Calculated properties

r2SCAN predicts that LiZrPdGa [F-43m] has a directionally averaged lattice thermal conductivity κL at room temperature of 11.47 W/(m·K) and an orientation-averaged phonon thermal conductivity at room temperature for isotopically pure material of 12.42 W/(m·K).
r2SCAN predicts that LiZnSeCl [R3m] has a directionally averaged lattice thermal conductivity κL at room temperature of 7.205 W/(m·K), a κL (⊥ c, 300 K) of 8.792 W/(m·K), a c-axis lattice thermal conductivity at room temperature of 4.032 W/(m·K) and an orientation-averaged phonon thermal conductivity at room temperature for isotopically pure material of 7.466 W/(m·K).
PBEsol gives zinc-blende GaP [F-43m] (remark: doubtful) a directionally averaged lattice thermal conductivity κL at room temperature of 103.0 W/(m·K) and an orientation-averaged phonon thermal conductivity at room temperature for isotopically pure material of 115.3 W/(m·K). Measurements on it find a thermal conductivity of 75.2 W/(m K) (300 K).
r2SCAN gives AlSb [F-43m] a directionally averaged lattice thermal conductivity κL at room temperature of 61.44 W/(m·K) and an orientation-averaged phonon thermal conductivity at room temperature for isotopically pure material of 64.90 W/(m·K). In the lab, AlSb (F-43m) shows a thermal conductivity of 0.56 W/(cm K) (zincblende, polycrystal, 300 K, large grain).
PET-OMat-S (machine-learned potential) gives Si₂C₃ [I-4m2] a directionally averaged lattice thermal conductivity κL at room temperature of 60.85 W/(m·K), a κL (⊥ c, 300 K) of 66.98 W/(m·K) and an orientation-averaged phonon thermal conductivity at room temperature for isotopically pure material of 64.25 W/(m·K).
PET-OMAD-S (machine-learned potential) gives In₂GaP₂As [P3m1] a directionally averaged lattice thermal conductivity κL at room temperature of 17.50 W/(m·K), a κL (⊥ c, 300 K) of 18.39 W/(m·K), a c-axis lattice thermal conductivity at room temperature of 15.73 W/(m·K) and an orientation-averaged phonon thermal conductivity at room temperature for isotopically pure material of 17.61 W/(m·K).
PET-OMAD-S (machine-learned potential) gives MgCdS2 [I-42d] a directionally averaged lattice thermal conductivity κL at room temperature of 7.484 W/(m·K), a κL (⊥ c, 300 K) of 7.387 W/(m·K), a c-axis lattice thermal conductivity at room temperature of 7.679 W/(m·K) and an orientation-averaged phonon thermal conductivity at room temperature for isotopically pure material of 7.647 W/(m·K).
PET-OMat-S (machine-learned potential) gives Al₄P₃As [Amm2] ((010) in-plane biaxial strain of -3%) a directionally averaged lattice thermal conductivity κL at room temperature of 46.15 W/(m·K) and an orientation-averaged phonon thermal conductivity at room temperature for isotopically pure material of 46.15 W/(m·K).
r2SCAN gives Hg₃Zn₂S₅ [R3m] (remark: doubtful) a directionally averaged lattice thermal conductivity κL at room temperature of 0.706 W/(m·K), a c-axis lattice thermal conductivity at room temperature of 0.363 W/(m·K) and an orientation-averaged phonon thermal conductivity at room temperature for isotopically pure material of 0.715 W/(m·K).
PBEsol predicts that anatase-type SnO2 [I41/amd] has a directionally averaged lattice thermal conductivity κL at room temperature of 19.41 W/(m·K), a κL (⊥ c, 300 K) of 22.01 W/(m·K), a c-axis lattice thermal conductivity at room temperature of 14.19 W/(m·K) and an orientation-averaged phonon thermal conductivity at room temperature for isotopically pure material of 19.86 W/(m·K). Experimentally, SnO2 (P42/mnm) has a thermal conductivity of 0.295 W/(cm K) (ceramic, 338.2 K, 98 wt% SnO2, bulk density 6.5 g/cm3). Experimentally, SnO2 (rutile, P42/mnm) has a thermal conductivity of 55 W/(m K) (in the basal plane). Experimentally, SnO2 (tetragonal, P42/mnm) has a thermal conductivity of 51.4 W/(m K) (single crystal, along c, 298 K, laser flash).
PET-MAD-S 1.6 (machine-learned potential) gives cubic thorium oxide (at a pressure of 12 GPa) a directionally averaged lattice thermal conductivity κL at room temperature of 21.10 W/(m·K) and an orientation-averaged phonon thermal conductivity at room temperature for isotopically pure material of 21.11 W/(m·K). When ThO2 (Fm-3m) at ambient pressure is measured, the thermal conductivity is 13 W/(m K) (300 K, sample density 9.1 g/cm3).
r2SCAN gives Mg₃Zn₂O₅ [I4/mmm] a directionally averaged lattice thermal conductivity κL at room temperature of 14.73 W/(m·K), a κL (⊥ c, 300 K) of 16.25 W/(m·K) and an orientation-averaged phonon thermal conductivity at room temperature for isotopically pure material of 15.07 W/(m·K).
PET-OMAD-S+D3(BJ) (machine-learned potential) gives CdHgS2 [P3m1] (3 + 3 superlattice) a directionally averaged lattice thermal conductivity κL at room temperature of 1.219 W/(m·K), a κL (⊥ c, 300 K) of 1.478 W/(m·K), a c-axis lattice thermal conductivity at room temperature of 0.702 W/(m·K) and an orientation-averaged phonon thermal conductivity at room temperature for isotopically pure material of 1.239 W/(m·K).
r2SCAN predicts that MgCdZn3O5 [R3m] (remark: doubtful) has a directionally averaged lattice thermal conductivity κL at room temperature of 15.31 W/(m·K) and a c-axis lattice thermal conductivity at room temperature of 6.313 W/(m·K).
r2SCAN gives CsNaS [P-6m2] a directionally averaged lattice thermal conductivity κL at room temperature of 1.490 W/(m·K), a κL (⊥ c, 300 K) of 1.797 W/(m·K), a c-axis lattice thermal conductivity at room temperature of 0.876 W/(m·K) and an orientation-averaged phonon thermal conductivity at room temperature for isotopically pure material of 1.492 W/(m·K).
PET-OMat-S (machine-learned potential) predicts that Mg₃ZnO₄ [C2/m] (at a pressure of 1.5 GPa) has a directionally averaged lattice thermal conductivity κL at room temperature of 11.76 W/(m·K) and an orientation-averaged phonon thermal conductivity at room temperature for isotopically pure material of 12.16 W/(m·K).
PET-OMat-S (machine-learned potential) gives Al₃BP₄ [P6₃mc] a directionally averaged lattice thermal conductivity κL at room temperature of 56.47 W/(m·K), a κL (⊥ c, 300 K) of 53.35 W/(m·K), a c-axis lattice thermal conductivity at room temperature of 62.70 W/(m·K) and an orientation-averaged phonon thermal conductivity at room temperature for isotopically pure material of 56.62 W/(m·K).
PET-MAD-S 1.6 (machine-learned potential) gives Al₂WO₆ [P-31m] (at a pressure of 2.5 GPa) a directionally averaged lattice thermal conductivity κL at room temperature of 23.14 W/(m·K), a κL (⊥ c, 300 K) of 21.99 W/(m·K), a c-axis lattice thermal conductivity at room temperature of 25.42 W/(m·K) and an orientation-averaged phonon thermal conductivity at room temperature for isotopically pure material of 23.38 W/(m·K).
PET-OMat-S (machine-learned potential) gives Cd₃ZnS₄ [P-43m] (at a pressure of 6 GPa) a directionally averaged lattice thermal conductivity κL at room temperature of 6.163 W/(m·K) and an orientation-averaged phonon thermal conductivity at room temperature for isotopically pure material of 6.357 W/(m·K).
PET-OMat-S (machine-learned potential) predicts that magnesium carbodiimide [R-3m] has a directionally averaged lattice thermal conductivity κL at room temperature of 17.02 W/(m·K), a κL (⊥ c, 300 K) of 15.75 W/(m·K), a c-axis lattice thermal conductivity at room temperature of 19.57 W/(m·K) and an orientation-averaged phonon thermal conductivity at room temperature for isotopically pure material of 17.51 W/(m·K).
PBEsol gives Ga2AsP [P-4m2] (4 + 4 superlattice) a directionally averaged lattice thermal conductivity κL at room temperature of 28.05 W/(m·K), a κL (⊥ c, 300 K) of 31.43 W/(m·K), a c-axis lattice thermal conductivity at room temperature of 21.31 W/(m·K) and an orientation-averaged phonon thermal conductivity at room temperature for isotopically pure material of 28.81 W/(m·K). Experiment gives GaP0.5As0.5 (alloy, F-43m) a thermal conductivity of 0.14 W/(cm K) (polycrystal, 273 K, Te-, Se- or Si-doped, n = 2-4e18 cm-3).
PBEsol gives Hg₂TeSe [P-4m2] (remark: metallic, and in good metals electrons carry most of the heat; the lattice part leaves out scattering by electrons, so may be too high) a directionally averaged lattice thermal conductivity κL at room temperature of 0.724 W/(m·K), a c-axis lattice thermal conductivity at room temperature of 0.669 W/(m·K) and an orientation-averaged phonon thermal conductivity at room temperature for isotopically pure material of 0.726 W/(m·K).
PET-OMat-S (machine-learned potential) gives AgAuAl₂O₄ [P-6m2] (under uniaxial strain of +3% in the [0001] direction) a directionally averaged lattice thermal conductivity κL at room temperature of 23.34 W/(m·K), a κL (⊥ c, 300 K) of 28.09 W/(m·K), a c-axis lattice thermal conductivity at room temperature of 13.83 W/(m·K) and an orientation-averaged phonon thermal conductivity at room temperature for isotopically pure material of 23.48 W/(m·K).
PET-MAD-S 1.6 (machine-learned potential) predicts that B₂PAs [P-4m2] (at a pressure of 4 GPa) has a directionally averaged lattice thermal conductivity κL at room temperature of 410.5 W/(m·K), a κL (⊥ c, 300 K) of 439.4 W/(m·K), a c-axis lattice thermal conductivity at room temperature of 352.7 W/(m·K) and an orientation-averaged phonon thermal conductivity at room temperature for isotopically pure material of 437.5 W/(m·K).